Computed values

When BrF₃Ti in P4/mmm is calculated with HSE06, the theoretical energy band gap is 0.9 eV.
When GaGeNSr₂ in P2₁/m is calculated with HSE06, the theoretical energy band gap is 0.5 eV.
When BaKLu₃O₆ in C2 is calculated with r²SCAN, the theoretical energy band gap is 4.0 eV.
When B₂NiW in Pnma is calculated with PBE, the theoretical energy band gap is 0.0 eV.
We ran HSE06 on Na3AlAs2 in Ibam and found that its theoretical energy band gap is 1.7 eV.
We ran r2SCAN+rVV10 on Yb4Bi3 in I-43d (no spin) and found that its theoretical energy band gap is 0.0 eV.
As measured, Ba0.5Sr0.5TiO3 (alloy, Pm-3m) has an optical gap of 3.2 eV (film, spin-coated at 8000 rpm on Si, annealed at 850 C, Tauc plot from reflectance). We ran HSE06 on BaSrTi2O6 in Cm and found that its theoretical energy band gap is 3.7 eV.
When Al2O3 (R-3c) is measured, the band gap is 9.25 eV (sapphire). When α-Al₂O₃ is calculated with HSE06, the theoretical energy band gap is 8.1 eV.
We ran r²SCAN on Mo₆S₈Zn in P1̄ and found that its theoretical energy band gap is 0.0 eV.
We ran r²SCAN on AsInMn₂Te in I4mm and found that its theoretical energy band gap is 0.7 eV.
When AuCl₆GaRb₂ in Fm3̄m is calculated with HSEsol, the theoretical energy band gap is 0.6 eV.
We ran r²SCAN on FePRe in P6̄2m and found that its theoretical energy band gap is 0.0 eV.